First-principles data

We ran DFT-r2SCAN on La2Pd3Ag6 (P-62m) and found that its resistivity × MFP, worst axis is 24.4 ×10⁻¹⁶ Ω m².
We ran r2SCAN+U+rVV10 on AuMnAg2Cl6 (P1) and found that its electronic density of states N(E_F) with SO coupling is 0.16 per eV per atom.
We ran r2SCAN+rVV10 on Bi6SnLa2 (C2/m) and found that its modulus of elasticity in shear is 19.6 GPa, its E-modulus is 50.6 GPa, its Poisson's ratio is 0.29, its calculated density is 9.54 g/cc, its bulk modulus B is 38.3 GPa and its universal anisotropic index is 1.7.
When Ti4ScS8 (R-3m) is calculated with DFT-r2SCAN, the wavelength of the reflectance dip is 440 nm and the reflectance at the local minimum of the reflection spectrum is 20 %.
When Pt2Mg (C2/m) is calculated with DFT-r2SCAN, the ε′(633 nm) is -5.1 and the imaginary part of the relative permittivity at 633 nm is 18.
We ran DFT-r2SCAN on Mo5NbTa4 (P4/mmm) and found that its reflectivity at 450 nm is 51 %, its reflectivity at 550 nm is 51 %, its reflectivity at 633 nm is 55 % and its reflectivity at 650 nm is 56 %.
We ran DFT-HSE06 on Am2CaBa3O9 (P-3m1) and found that its calculated direct band gap is 3.06 eV.
When CaAgSe2O6 (C2/c) is calculated with DFT-r2SCAN, the m_e* is 12.00 m₀.
When IrRuS4 (P21/c) is calculated with DFT-r2SCAN, the second-order elastic constant C46 is -3.0 GPa.
We ran r2SCAN+rVV10 on TcRb2Br6 (Fm-3m) and found that its spacing between the uppermost valence band and the next one of like spin is 0.01 eV.
When Al4RhNi15 (P4/mmm) is calculated with DFT-r2SCAN, the saturation magnetization is 0.37 T and the spin polarization P at the Fermi energy is -48 %.
When AuLi5O4 (C2/m) is calculated with DFT-r2SCAN, the mean atoms-in-molecules (AIM) basin volume for Li is 3.0 Å^3, the mean atoms-in-molecules (AIM) basin volume for Au is 22.1 Å^3 and the mean atoms-in-molecules (AIM) basin volume for O is 16.0 Å^3.
We ran r2SCAN+rVV10 on ZrLi3Cl7 (Cm) and found that its n(Zr 4d) per atom summed over filled states is 2.4, its n(Cl 3p) per atom summed over filled states is 5.5 and its band center ε_3p − E_VBM of occupied Cl states is -1.52 eV.
We ran DFT-r2SCAN on GaInLa6 (P4/mmm) and found that its resistivity × MFP, worst axis is 14.9 ×10⁻¹⁶ Ω m² and its spin polarization of the current is 0.0 %.
We ran DFT-r2SCAN on Al10Fe2Mg (Cmcm) and found that its modulus of elasticity in shear is 63.1 GPa, its E-modulus is 155 GPa, its Poisson's ratio is 0.23, its calculated density is 3.42 g/cc, its bulk modulus B is 95.4 GPa and its universal anisotropic index is 0.08.
When Ba5Al5Ge (P-6m2) is calculated with DFT-r2SCAN, the average imaginary part of the interband relative permittivity (800–2500 nm) is 23.
When Rh3CrSr8O16 (I-42m) is calculated with DFT-r2SCAN, the calculated VBM-to-CBM gap of the insulating spin channel is 1.07 eV.
We ran DFT-r2SCAN on PdHf2P2 (P63/mmc) and found that its free-carrier plasma frequency is 2.74 eV, its r.m.s. Fermi speed is 5.01 ×10⁵ m/s, its electrical resistivity times electron MFP is 39.3 ×10⁻¹⁶ Ω m², its plasma frequency along the direction where it is lowest is 2.61 eV, its maximum plasma energy ħω_p is 2.80 eV and its figure of merit ρλ along the optimal transport axis is 37.3 ×10⁻¹⁶ Ω m².
We ran r2SCAN shifted to the HSE06 gap on IrBa2O4 (P21/c) and found that its long-wavelength refractive index is 2.13, its high-frequency dielectric constant ε_∞ is 4.52, its index of refraction at 589 nm is 2.27, its birefringence Δn at long wavelengths is 0.177, its birefringence at 589 nm is 0.241 and its direct absorption edge (α = 1 μm⁻¹) is 2.33 eV.
We ran DFT-r2SCAN on Ag2Cr3TaS8 (P1) and found that its magnetic moment per atom is 0.00 μB/atom.
We ran r2SCAN+rVV10 on SrAgSnTe3 (P21/m) and found that its Fermi-level density of states is 0.49 per eV per atom.
When Rb3Sc2UTe6 (C2/m) is calculated with r2SCAN+rVV10, the electron effective mass at 5° from c* is 1.0 m₀ and the electron effective mass perpendicular to that direction is 0.51 m₀.
When CeLa2Cs3Te6 (C2/m) is calculated with r2SCAN+rVV10, the m*_DOS (electrons) is 14 m₀, the 300 K effective density of conduction-band states N_C is 1.3e+21 per cm³, the energy difference from the first conduction band to the next with the same spin is 0.00 eV, the energy of the opposite-spin conduction band minimum above the CBM is 0.07 eV, the density of states effective mass of holes is 17 m₀ and the effective density of states in the valence band at 300 K is 1.8e+21 per cm³.
We ran DFT-r2SCAN on Zn5Ag6Mg (Cmmm) and found that its free-carrier plasma frequency is 8.23 eV, its r.m.s. Fermi speed is 13.1 ×10⁵ m/s, its electrical resistivity times electron MFP is 9.84 ×10⁻¹⁶ Ω m², its plasma frequency along the direction where it is lowest is 7.97 eV, its maximum plasma energy ħω_p is 8.65 eV and its figure of merit ρλ along the optimal transport axis is 9.09 ×10⁻¹⁶ Ω m².
When SnPt9Hf2 (P4/mmm) is calculated with DFT-r2SCAN, the modulus of elasticity in shear is 92.4 GPa, the E-modulus is 245 GPa, the Poisson's ratio is 0.33, the calculated density is 19.1 g/cc, the bulk modulus B is 237 GPa and the universal anisotropic index is 0.22.
When Li4GeV2SiO10 (P-4m2) is calculated with r2SCAN+U, the absolute value of the nuclear quadrupole coupling constant of germanium is 1.98 MHz, the Ge NQR frequency ν_NQR (highest line) is 0.331 MHz, the electric field gradient V_zz at V is 11.2 ×10²¹ V/m², the asymmetry parameter of the electric field gradient at V is 0.18, the absolute value of the nuclear quadrupole coupling constant of vanadium is 14.1 MHz and the V NQR frequency ν_NQR (highest line) is 3.01 MHz.
When Pt2HfMg (Fm-3m) is calculated with DFT-r2SCAN, the electronic density of states N(E_F) with SO coupling is 0.45 per eV per atom and the SOC-corrected cohesive energy is 5.54 eV/atom.
When hexagonal K2SiF6 (P63mc) is calculated with DFT-r2SCAN, the bulk/shear modulus ratio is 1.91, the longitudinal speed of sound is 4.18 km/s, the transverse sound velocity is 2.32 km/s, the average sound velocity is 2.58 km/s, the Debye temp. is 321 K and the κ_min is 0.85 W m-1 K-1.
We ran DFT-r2SCAN on Al14ZnMg (Amm2) and found that its mean atoms-in-molecules (AIM) basin volume for Mg is 5.7 Å^3, its mean atoms-in-molecules (AIM) basin volume for Zn is 19.0 Å^3 and its mean atoms-in-molecules (AIM) basin volume for Al is 16.8 Å^3.
We ran DFT-r2SCAN on ScNi12Sn3 (P4/mmm) and found that its volume is 12.5 Å³/atom.
We ran r2SCAN with spin–orbit coupling on Sc2ZnGeO6 (R3) and found that its valence-band spin splitting Δ_v is 2 meV and its conduction-band spin splitting Δ_c is 0.00 meV.
When RbCsSiTeSeS (C2/m) is calculated with r2SCAN+rVV10, the energy spacing of the two uppermost valence bands is 0.12 eV.